Lu2S3O (space group Cm) by DFT-HSE06 -> me* 0.68 m_0